First-principles data

SiGeO4 (space group C222_1, No. 20) / MACE-MPA-0 (machine-learned potential) / mixing energy relative to SiO2 and GeO2 in the P41212 structure: 11.89 meV per atom
Si3GeO8 (space group C2, No. 5) / GGA-PBE (remark: doubtful: it includes the strain energy of another functional's geometry) / mixing energy relative to SiO2 and GeO2 in the P41212 structure: 7.583 meV per atom